HfSn₂Pt₂S₁₀ (P3m1), neutral Cu at an interstitial site, 45-atom cell by DD-r2SCANH (remark: doubtful) => net spin moment of the cell 0.500 μB, largest spin moment on one atom 0.061 μB
UO₂F₂ (R3̄m), 2D form, 1 layer by r²SCAN => hole mass (harmonic mean over directions) 4.205 m_e
Zr₂TiS₂Se₄ (P3m1), neutral Zr antisite on the Se site (site 2 of 4), 36-atom cell, from the pure elements by r2SCAN+D3(BJ) (remark: doubtful: a label or description may not fit the structure that was computed) => defect formation energy 2.4 eV
Ca₆Zn₅Ga (C2/m), Al substitutional on Zn (site 2 of 3), 1 in 15 by GGA-PBEsol => substitution energy -0.1 eV
Fe₅Ir (P4/mmm) by HSE => density of states within about 0.2 eV of the Fermi level 0.371 states/eV per atom, spin polarisation near the Fermi level -40.73 %, largest spin moment on one atom 3.323 μB
Nb₂Co₃Cu (R3̄m), neutral Nb monovacancy, 24-atom cell by r²SCAN => density of states within about 0.4 eV of the Fermi level 0.900 states/eV per atom, spin polarisation near the Fermi level -1.95 %, net spin moment of the cell 20.43 μB, largest spin moment on one atom 1.770 μB
Li₂MnBr₄ (Cmmm), Cd substitutional on Li, 1 in 8 by LDA (remark: doubtful) => calculated gap between filled and empty levels 0.000 eV
LiAcSbH (P3m1), neutral Ac vacancy, 32-atom cell, from the pure elements by r2SCAN+D4 => defect formation energy 7.5 eV
AsP (R3̄m), 2D form, 1 layer by HSE06+D3(BJ) (remark: doubtful) => electron affinity 3.5 eV
SnTe₃ (P4/mmm), Bi substitutional on Sn, 1 in 8 by GGA-PBEsol (remark: doubtful) => substitution energy 0.3 eV
Sc2Pd3Al (P-3m1), neutral Al-on-Pd antisite (next to 1 Al, 6 Pd and 7 Sc), 48-atom cell by rev-vdW-DF2 => density of states within about 0.4 eV of the Fermi level 0.561 states/eV per atom
MnAl (Pm-3m), (110) surface, 14.4 Å film by HSE12s => density of states within about 0.2 eV of the Fermi level 0.248 states/eV per atom, spin polarisation near the Fermi level -43.18 %, largest spin moment on one atom 4.330 μB
Ni₇Cu₃(110) slab (C2/m), 10.1 Å film by r2SCAN+rVV10 => work function 4.7 eV
LuScHfO₅ (Cmc2₁), N substitutional on O (site 2 of 5), 1 in 20 by r²SCAN => net spin moment of the cell 1 μB, largest spin moment on one atom 0.642 μB
ZrSiC2 (P3m1), neutral Li interstitial, 36-atom cell by r²SCAN => largest shift of a host atom 0.126 Å
Pb₂CdSSe₂ (Imm2), neutral Se antisite on the S site, 30-atom cell by HSE => calculated widest gap near the Fermi level 0.860 eV, calculated gap between filled and empty levels 0.860 eV
SrTi₂O₅ (C2), neutral Ti monovacancy (site 1 of 3), 48-atom cell, from the pure elements by r2SCAN+D3(BJ) (remark: doubtful: it includes the strain energy of another functional's geometry) => defect formation energy 12.9 eV
EuHgPb(101̄0) slab (P6₃mc), 12.9 Å film by HSEsol => net moment 2.4 μB per atom
NiAgCu2Al6 (Cm) by r²SCAN => energy of formation -0.3 eV per atom
CsRbH₂Br₄ (I422) by GGA-PBEsol => shear modulus (Hill average) 5.23 GPa, Young's modulus (Hill average) 13.63 GPa, elastic constant C11 18.64 GPa, elastic constant C12 11.12 GPa, elastic constant C13 7.59 GPa, elastic constant C33 15.39 GPa
Mg₃La₂Zn₃ (R3m) by r²SCAN => volume 23 Å³ per atom
Cs₂SnSb₂ (C2/c), neutral Sn monovacancy, 30-atom cell by HSE => mean outward shift of the defect site's first shell of neighbours -0.572 Å, largest shift of a host atom 0.990 Å
LaPdP(112̄0) slab (P6₃/mmc), 4.2 Å film by SG4 => ionization potential 3.6 eV
KInGe2O6 (C2/c), (001) surface, 10.9 Å film by HISS => ionization potential 7.7 eV
OsAl2B2 (P4/mbm) by r²SCAN => volume 10 Å³ per atom
ilmenite-type ZnGeO₃(101̄1) slab (R3̄), 12.4 Å film by GGA-PBEsol => surface energy 1.4 J/m²
KInH (R3̄m) by GGA-PBEsol => lattice constant a 5.075 Å, lattice constant c 20.72 Å, density 3.340 g/cm³, mean distance to the nearest neighbour 2.187 Å, shortest distance between two atoms 1.917 Å
Sr₃Fe₃Si₂NbO₁₄ (P321), In substitutional on Si, 1 in 6 by r²SCAN (remark: not the ground state) => net spin moment of the cell 44 μB, largest spin moment on one atom 3.845 μB
Ru₄CuAl₅ (P4/mmm) by HSE (remark: doubtful: it includes the strain energy of another functional's geometry) => energy of formation -0.8 eV per atom
Ta₂WMoP₄ (P6̄m2), neutral P monovacancy (next to 3 Mo and 3 Ta), 32-atom cell, from the pure elements by HSE (remark: doubtful: it includes the strain energy of another functional's geometry) => defect formation energy 4.1 eV
Mo₂SSe₂Te (Cm), Sb substitutional on Te (site 2 of 2), 1 in 4 by r2SCAN+D3(BJ) => lattice constant a 27.06 Å, lattice constant b 3.308 Å, lattice constant c 5.757 Å, mean distance from the doped site to its 3 nearest neighbours 2.761 Å, change in volume per atom -0.838 %
In5P4Sb, (010) film, about 11 Å thick ({110} on the underlying cubic axes) by HSE => electron affinity 4.0 eV